{"compound": "Rb2B2SeS5", "space_group": "P21", "method": "PW91", "remark": "doubtful: it includes the strain energy of another functional's geometry", "energy of mixing from RbBSe3 and RbBS3 in the P21/c structure [meV/atom]": -6.337}
{"compound": "B4Rb4S3Se9", "space_group": "P1, #1", "method": "PW91", "remark": "doubtful: it includes the strain energy of another functional's geometry", "energy of mixing from RbBSe3 and RbBS3 in the P21/c structure [meV/atom]": 0.503}